Calculated properties

NaRb5O2Se (P4/mmm, #123) by r2SCAN + SOC -> valence-band spin-splitting energy 0.00 meV, k-linear spin-splitting coefficient of the valence band 0.00 eV Å, spin splitting of the conduction band 0.00 meV, coefficient α of the linear-in-k spin splitting in the conduction band 0.00 eV Å
Co4NbSc3 (I4/mmm, #139) by r²SCAN -> average Bader volume of Sc 10.5 Å³, average Bader volume of Nb 15.5 Å³, average Bader volume of Co 18.7 Å³
C3H16F7N (P63, #173) by r2SCAN+rVV10 -> electron DOS mass mde 0.79 m_e, effective density of states for electrons at room temperature 1.8e+19 per cm³, energy separation to the next conduction band 1.32 eV, effective hole mass 8.9 m_e, valence band DOS mass 13 m_e, effective density of states in the valence band at room temperature 1.2e+21 per cm³
In2Mg4Ba (R-3m, #166) by r²SCAN -> CIE 1976 lightness 84, CIELAB red-green coordinate a* 0.00, b* 0.00, chroma C* 1
(NH3)2·H2O (P21/c, #14) by r2SCAN+rVV10 -> b-axis electron effective mass 0.48 m_e, me* perpendicular to that axis 0.52 m_e
Sn5Pd3Ca2 (Cmc21, #36) by r²SCAN -> N(EF) 0.29 per eV per atom
Al2ZnAgMg (I4mm, #107) by r²SCAN -> R at λ = 450 nm 72 %, R at λ = 550 nm 70 %, R at λ = 633 nm 69 %, R at λ = 650 nm 69 %
FeMn2Ti3 (P4/mmm, #123) by r²SCAN -> mean atomic volume 13.6 Å³/atom